Computed values

crystal & case & theory & remark & d(Ta–H) [Å] & Ta-Ta bond length (min) [Å] & upper end of the Ta–Ta bond-length range [Å] & interatomic distance of the Ta-F bond (substrate to adsorbate) [Å] \\
\hline
clean Ta(110) surface & surface Ta atom (bonded to H and 10 Ta, and to F of the adsorbate; level with the adsorbate-free surface's top heavy atom) beside reacted HF (split into F (on Ta) and H (on Ta)), coverage 0.81 per nm² & r²SCAN+rVV10 & other products may be lower & 2.05 & 2.79 & 3.30 & 2.23 \\